DFT results

| Compound | Method | Remark | Result |
|---|---|---|---|
| amorphous Sb3Te2 | r2SCAN with HSE06's shift | a learned potential made the glass; this method failed a lab check: Tauc gap, between like materials | calculated Tauc gap 0.448 eV |
| amorphous Ge11Sn9S41Te39 | r2SCAN with HSE06's shift | a learned potential made the glass; this method failed a lab check: Tauc gap, between like materials | calculated Tauc gap 0.916 eV |
| amorphous tantalum bismuth oxide (Ta0.93Bi0.07O2.43) | r2SCAN with HSE06's shift | a learned potential made the glass | calculated Tauc gap 4.61 eV; refractive index at 633 nm 2.092 |
| amorphous Ge-Te-S (45 at.% Te and 5 at.% S, balance Ge) | r2SCAN with HSE06's shift | a learned potential made the glass; this method failed a lab check: Tauc gap, between like materials | calculated Tauc gap 0.413 eV |
| amorphous HfLuON (34.1 at.% Hf, 5.1 at.% Lu, 30.4 at.% O and 30.4 at.% N) | r2SCAN with HSE06's shift | a learned potential made the glass | calculated Tauc gap 3.31 eV; refractive index at 633 nm 2.447 |
| amorphous silicon aluminum boron calcium oxide (Al/(Si+Al+B+Ca) = 0.17, B/(Si+Al+B+Ca) = 0.17, Ca/(Si+Al+B+Ca) = 0.17) | r2SCAN with HSE06's shift | a learned potential made the glass | calculated Tauc gap 6.89 eV; refractive index at 633 nm 1.555 |
| amorphous zirconium niobium aluminum oxide (Zr0.78Nb0.17Al0.05O2.06) | r2SCAN with HSE06's shift | a learned potential made the glass | calculated Tauc gap 4.57 eV; refractive index at 633 nm 2.168 |
| amorphous Ge-Se-Te (35 at.% Se and 29 at.% Te, balance Ge) | r2SCAN with HSE06's shift | a learned potential made the glass; this method failed a lab check: Tauc gap, between like materials | calculated Tauc gap 0.810 eV |
| amorphous hafnium lanthanum oxide (La/(Hf+La) = 0.38) | r2SCAN with HSE06's shift | a learned potential made the glass | calculated Tauc gap 5.43 eV; refractive index at 633 nm 2.067 |
| amorphous Al50Si50 oxynitride with 10% N | r2SCAN with HSE06's shift | a learned potential made the glass | calculated Tauc gap 5.79 eV; refractive index at 633 nm 1.621 |
| amorphous silicon potassium boron oxide (K/(Si+K+B) = 0.3, B/(Si+K+B) = 0.14) | r2SCAN with HSE06's shift | a learned potential made the glass | calculated Tauc gap 6.31 eV; refractive index at 633 nm 1.473 |
| amorphous Te-As-Sb-Ge (26 at.% As, 24 at.% Sb and 20 at.% Ge, balance Te) | r2SCAN with HSE06's shift | a learned potential made the glass; this method failed a lab check: Tauc gap, between like materials | calculated Tauc gap 0.548 eV |
| amorphous S-Si-Se (31 at.% Si and 26 at.% Se, balance S) | r2SCAN with HSE06's shift | a learned potential made the glass; this method failed a lab check: Tauc gap, between like materials | calculated Tauc gap 3.01 eV |
| amorphous Ge30Te40Se30 | r2SCAN with HSE06's shift | a learned potential made the glass; this method failed a lab check: Tauc gap, between like materials | calculated Tauc gap 0.729 eV |
| amorphous Si67B19Al8Ca6 oxynitride with 55% N | r2SCAN with HSE06's shift | a learned potential made the glass | calculated Tauc gap 4.83 eV; refractive index at 633 nm 1.799 |
| amorphous SiAlON (26.4 at.% Si, 14.2 at.% Al, 29.7 at.% O and 29.7 at.% N) | r2SCAN with HSE06's shift | a learned potential made the glass | calculated Tauc gap 5.19 eV; refractive index at 633 nm 1.827 |
| amorphous bismuth tantalum zirconium oxide (Ta/(Bi+Ta+Zr) = 0.34, Zr/(Bi+Ta+Zr) = 0.29) | r2SCAN with HSE06's shift | a learned potential made the glass | calculated Tauc gap 3.95 eV; refractive index at 633 nm 2.285 |
| amorphous In2Ge5S3 | r2SCAN with HSE06's shift | a learned potential made the glass; this method failed a lab check: Tauc gap, between like materials | calculated Tauc gap 0.461 eV |
| amorphous Te-Si-Sb (26 at.% Si and 5 at.% Sb, balance Te) | r2SCAN with HSE06's shift | a learned potential made the glass; this method failed a lab check: Tauc gap, between like materials | calculated Tauc gap 1.10 eV |
| amorphous silicon magnesium zirconium oxide (Mg/(Si+Mg+Zr) = 0.27, Zr/(Si+Mg+Zr) = 0.15) | r2SCAN with HSE06's shift | a learned potential made the glass | calculated Tauc gap 6.13 eV; refractive index at 633 nm 1.647 |
| amorphous Ge2As3Se5 | r2SCAN with HSE06's shift | a learned potential made the glass; this method failed a lab check: Tauc gap, between like materials | calculated Tauc gap 1.38 eV |
| amorphous Zn50W20Si18Ge12 oxide | r2SCAN with HSE06's shift | a learned potential made the glass | calculated Tauc gap 4.39 eV; refractive index at 633 nm 1.832 |
| amorphous Te-Sb-Ge (29 at.% Sb and 26 at.% Ge, balance Te) | r2SCAN with HSE06's shift | a learned potential made the glass; this method failed a lab check: Tauc gap, between like materials | calculated Tauc gap 0.371 eV |